With PBEsol on rescaled r²SCAN geometries, we obtain for a free-standing 0.44 nm diameter [100] nanowire of TaC in Fm-3m (6 atoms per repeat, as Ta3C3, 300 K, current along the wire) (remark: not checked against measurements; very sensitive to the Fermi level) a ballistic conductance (Fermi level shifted by -0.2 eV) of 1.00 G₀, a ballistic conductance (Fermi level shifted by -0.1 eV) of 1.00 G₀, a ballistic conductance (Fermi level shifted by +0.1 eV) of 1.94 G₀ and a ballistic conductance (Fermi level shifted by +0.2 eV) of 2.66 G₀.
Calculations on the etch step *Ga + *NH + HF(g) + HF(g) → *Ga-F + *NH-H + HF(g) (HF splitting its H-F bond over Ga and NH, with a second HF as the proton's relay) on GaN(10-10) with all outermost Ga and N atoms singly capped by F and H respectively (0.99 nm² cell) with r²SCAN+rVV10 yield a highest occupied level of the slab (before the step, relative to vacuum) of -8.09 eV and a lowest unoccupied level of the slab (before the step, relative to vacuum) of -5.20 eV.
Calculations on the reactant complex of the gas-phase ligand exchange Rh(EtCp)(cod) + AlH3 → RhH(cod) + AlH2(EtCp) (singlet; cod: 1,5-cyclooctadiene) with ωB97M-V//ωB97X-D3(BJ) (remark: not checked against measurements) yield an enthalpy at 298 K relative to the separated reactants of -53.8 kJ/mol.
With ωB97X-D3(BJ), we obtain for the homogeneous gas-phase protolytic reaction between Hf(CH3O)4 and CH3SH producing Hf(CH3O)3(CH3S) and CH3OH an activation entropy at 298 K and 1 bar (from separated reactants, singlet path) of -161.8 J/(mol K) and a zero-point contribution to the activation enthalpy (from separated reactants, singlet path) of -0.9 kJ/mol.
With binary-encounter-Bethe (BEB) theory on G0W0 levels//ωB97X-D3(BJ), we obtain for gaseous SnMe(NH2) (name: amido(methyl)tin) (remark: not checked against measurements) a total electron-impact ionization cross section at 70 eV of 10.9 Å², a total electron-impact ionization cross section at 100 eV of 10.2 Å², a total electron-impact ionization cross section at 200 eV of 7.73 Å², a total electron-impact ionization cross section at 500 eV of 4.37 Å² and a total electron-impact ionization cross section at 1000 eV of 2.61 Å².
With PBEsol on rescaled r²SCAN geometries, we obtain for a free-standing 0.67 nm thick (100) film of niobium phosphide in I41md (4 atomic layers, with 2.6 H atoms/nm² adsorbed in an ordered layer on the top face, 300 K, current along [010]) (remark: not checked against measurements) a ballistic conductance per width of 3.78 G₀/nm, a ballistic conductance per cross-sectional area of 0.440 ×10¹⁵ S/m², a ratio to the bulk's ballistic conductance per area of 6.83, a ratio to the bulk's conductivity (at the same constant relaxation time) of 3.20 and a ratio to the clean film's ballistic conductance (along the same crystal direction) of 0.907.
With ωB97M-V/SMD//B3LYP-D4, we obtain for the wet-etch step in which H3PO4 in water breaks the In-O bond of the In2O3 cluster model InCl2(H2O)-OIn(OH)2(H2O) (3 further explicit waters, etchant at 1 mol/L, a path on which the metal first binds the new group) (remark: this method missed its lab check; in ωB97M-V/SMD it lies below a neighboring minimum, so is no barrier from that side; includes the metal's uptake of water; the metal may hold too few waters; forms with a further bridge, which can be much lower, were left out) a Gibbs energy of the first transition state relative to the separated reactants (In-O forms and H transfer, 25 °C) of -73.1 kJ/mol.
With rev-vdW-DF2, we obtain for an ordered monolayer of the phosphonic acid C18H39O3P (R-PO(OH)2 → RPO3* + H2, R = octadecyl) on clean aluminum (111) surface (remark: not checked against measurements; a thicker slab binds a little more weakly; a small difference, which magnifies errors) a reaction energy per added molecule (on going from 3.63 to 4.15 per nm², negative if favourable) of -4.9 eV.
With r²SCAN on HSE06 geometries, we obtain for B on Si's site next to Mg on Si's site in 4H-SiC in P63mc (4H polytype, charge +1, spin 1, on the quasi-cubic site of Si and the quasi-cubic site of Si, about C1 symmetry) a net spin on all the B atoms of 0.00 electrons, a net spin on all the C atoms of 1.86 electrons, a net spin on all the Mg atoms of 0.08 electrons and a net spin on all the Si atoms of 0.06 electrons.
Calculations on ZnO (P63mc) with Mo on 6.25% of the Zn sites (2.6×10²¹ cm⁻³) (periodic array of neutral dopants, at the undoped r2SCAN lattice, site symmetry m) with r2SCAN (remark: the same calculation in HSE06 missed its lab check; another form is close in energy, and other methods may prefer it) yield a change from spin-orbit coupling in the optical effective mass (undoped host with as many electrons in rigid bands) of 0.0 %.
Calculations on Ti/C co-substituted zinc-blende AlN with cation-site Ti and anion-site C fractions of 2.08% and 2.08% respectively (stress-free, one quasi-random Al47TiCN47 cell) with LDA (remark: not checked against measurements) yield a lattice constant a of 4.350 Å.
Calculations on a free-standing 0.77 nm thick (010) film of rhodium silicide in Pnma (5 atomic layers, 300 K, current along [001]) with RPBE on rescaled r²SCAN geometries (remark: not checked against measurements; functionals differ widely on its moments) yield a ballistic conductance per width of 3.02 G₀/nm, a ballistic conductance per cross-sectional area of 0.299 ×10¹⁵ S/m², a ratio to the bulk's ballistic conductance per area of 1.32 and a ratio to the bulk's conductivity (at the same constant relaxation time) of 0.900.